First-principles data

[r²SCAN+rVV10] Ba4Au2AsP [P2/m]: average vibrational frequency of the barium atoms = 81 cm-1, average vibrational frequency of the gold atoms = 46 cm-1, average vibrational frequency of the arsenic atoms = 116 cm-1, average vibrational frequency of the phosphorus atoms = 180 cm-1
[r2SCAN meta-GGA] PdP2 [Pa-3]: DOS-weighted average phonon frequency ω_av = 287 cm-1, Debye temperature from the mean phonon frequency = 551 K, width of the largest phonon bandgap = 68 cm-1, zero-point vibrational energy = 53.4 meV atom⁻¹, mass-specific isochoric heat capacity at 298 K = 0.374 J/g·K